Simulation summary

compound & case & theory & remark & energy cost of releasing the etch product from the surface into the gas phase [eV] \\
\hline
(001) surface of SnF₄ & reaction Sn(CF3COO)* + 3 F* → Sn vacancy + SnF3(CF3COO)(g) at a top Sn atom (originally bonded to 6 F), surface area of 1.65 nm² per cell & rev-vdW-DF2//r2SCAN+rVV10 & not checked against measurements & 3.14 \\